Calculated properties

With r²SCAN0, we obtain for MgBeF4 (#88) a volume of 8.8 Å³/atom.
With rev-vdW-DF2, we obtain for PdIn2I8 (#12) a volume of 41.5 Å³/atom.
Calculations on Mn4RuPt3 (#139) with DFT-PBE yield a volume of 14.1 Å³/atom.
With DFT-r2SCAN, we obtain for LiCa2RhN2 (#47) a volume of 16.2 Å³/atom.